With DFT-PBEsol, we obtain for CrAsTe [#29] a shear sound speed (polycrystalline) of 2.761 km/s and a Debye temperature from elastic constants of 332.8 K.